Computed values

IrLi3H6 (P-31m); HSEsol; total magnetic moment per atom 0.00 μ_B/atom
Rh4Mg7Sb7 (R3), NM calculation; r2SCAN+rVV10; crystal density 5.94 g cm⁻³; cohesive energy per atom 3.58 eV per atom; N(EF) 0.476 per eV per atom
Al2GaBN4 (P21); r2SCAN meta-GGA; total magnetic moment per atom 0.00 μ_B/atom
Cu4MgCe (F-43m); r2SCAN meta-GGA; average volume per atom 15.8 Å³/atom
AlHg2CuS4 (I-4); r2SCAN meta-GGA; first-step mass loss due to S release 10.3 %
tetragonal TiBaO3(211) surface (P4mm); r2SCAN meta-GGA; surface formation energy 1.02 J/m2
Cd3Cu2O5 (P21/c); r2SCAN+U; bulk elastic modulus 147 GPa
CuNiV2 (P21/m); r2SCAN meta-GGA; crystal density 7.72 g cm⁻³; E_hull (compound itself excluded from the hull) 23 meV/atom; cohesive energy per atom 4.59 eV per atom; N(EF) 0.70 per eV per atom
Mn4SiO10 (P42/m); r2SCAN+U; G 139 GPa; elastic modulus 354 GPa
Zn3In2O4 (R-3m); r2SCAN meta-GGA; average volume per atom 13.3 Å³/atom
Zr2FeZn (Fm-3m); DFT (PBEsol); bulk elastic modulus 132 GPa
PbNiO3 (Fd-3m); r2SCAN meta-GGA; G 58 GPa; elastic modulus 156 GPa
AlAu6P3 (P-4m2); r2SCAN+rVV10; crystal density 10.79 g cm⁻³; E_hull (compound itself excluded from the hull) 237 meV/atom; cohesive energy per atom 3.68 eV per atom; N(EF) 0.33 per eV per atom
Bi2HgAu2Cs2 (C2/m); HSEsol; theoretical lowest direct bandgap 2.05 eV; theoretical band gap including spin-orbit coupling 1.48 eV; crystal density 6.65 g cm⁻³; E_hull (compound itself excluded from the hull) 47 meV/atom
VMnCs2Se4(102) surface (P4222); r2SCAN+rVV10 (remark: may be polar); surface formation energy 0.41 J/m2
Ti2HfN4 (C2/m); r2SCAN meta-GGA; average volume per atom 13.0 Å³/atom
MoLa2O5 (P4/m); HSE06 hybrid DFT; theoretical lowest direct bandgap 1.66 eV
KNiAl2(PO4)3·2H2O (C2/c); PBEsol+DMFT at 600 K, paramagnetic; largest instantaneous local magnetic moment along one axis from DMFT 1.92 μB; max. long-lived local moment mz (DMFT, PM phase) 1.90 μB; theoretical energy gap of the paramagnetic state from dynamical mean-field theory 6.5 eV
SnBiYO6 (P2/c); r2SCAN+rVV10; formation energy from the elements -2.17 eV per atom
AgLi2O2 (Immm); r2SCAN meta-GGA; maximum local magnetic moment 0.41 μB; Js 0.00 T; magnetic energy difference ΔE = E_other − EFM (lowest-energy other order) -12 meV per magnetic atom
Pd13Co2Ti2Hf3 (C2/m); r2SCAN meta-GGA; bulk elastic modulus 185 GPa
TaNb3V2Se16S2 (Pm); r2SCAN+rVV10; total magnetic moment per atom 0.00 μ_B/atom
HfZr2C (C2221); r2SCAN meta-GGA; formation energy from the elements -0.45 eV per atom
TeS2 (P31), no spin; r2SCAN+rVV10; theoretical bandgap energy 1.04 eV